Simulation summary

| Crystal | Space group | Theory | Result |
|---|---|---|---|
| Y3Ir3Si | C2/m | r²SCAN | ⟨q_Bader⟩(Y) 1.69 e; ⟨q_Bader⟩(Ir) -1.97 e; ⟨q_Bader⟩(Si) 0.81 e |
| RuPt2 | I4/mmm, No. 139 | r²SCAN | ⟨q_Bader⟩(Ru) 0.42 e; ⟨q_Bader⟩(Pt) -0.21 e |
| Cu2Mn3Ti(PO4)6 | P1, No. 1 | r2SCAN+U | ⟨q_Bader⟩(Cu) 1.38 e; ⟨q_Bader⟩(Mn) 2.03 e; ⟨q_Bader⟩(Ti) 2.49 e; ⟨q_Bader⟩(P) 3.90 e; ⟨q_Bader⟩(O) -1.45 e |
| CuFe2Se4 | Fd-3m, No. 227 | r²SCAN | ⟨q_Bader⟩(Cu) 0.47 e; ⟨q_Bader⟩(Fe) 1.00 e; ⟨q_Bader⟩(Se) -0.62 e |
| Ag3Al4 | R-3m, No. 166 | r²SCAN | ⟨q_Bader⟩(Ag) -0.58 e; ⟨q_Bader⟩(Al) 0.43 e |
| MgAu8In2 | C2/m | r²SCAN | ⟨q_Bader⟩(Mg) 1.66 e; ⟨q_Bader⟩(Au) -0.41 e; ⟨q_Bader⟩(In) 0.83 e |
| Li3AsO4 (lithium orthoarsenate) | Pmn21, No. 31 | r²SCAN | ⟨q_Bader⟩(Li) 0.90 e; ⟨q_Bader⟩(As) 2.81 e; ⟨q_Bader⟩(O) -1.38 e |
| V2Rh2Au | P4/mbm, No. 127 | r²SCAN | ⟨q_Bader⟩(V) 1.20 e; ⟨q_Bader⟩(Rh) -0.93 e; ⟨q_Bader⟩(Au) -0.54 e |
| Ca2Pt4Sn3Bi | P-4m2, No. 115 | r²SCAN | ⟨q_Bader⟩(Ca) 1.49 e; ⟨q_Bader⟩(Pt) -1.24 e; ⟨q_Bader⟩(Sn) 0.55 e; ⟨q_Bader⟩(Bi) 0.35 e |
| Na5AgI6 | C2/m, No. 12 | r2SCAN+rVV10 | ⟨q_Bader⟩(Na) 0.86 e; ⟨q_Bader⟩(Ag) 0.43 e; ⟨q_Bader⟩(I) -0.79 e |
| LaIr2 | Fd-3m | r²SCAN | ⟨q_Bader⟩(La) 1.49 e; ⟨q_Bader⟩(Ir) -0.74 e |
| Sr3Al2HfO9 | P-3m1, No. 164 | r²SCAN | ⟨q_Bader⟩(Sr) 1.62 e; ⟨q_Bader⟩(Al) 2.60 e; ⟨q_Bader⟩(Hf) 2.64 e; ⟨q_Bader⟩(O) -1.41 e |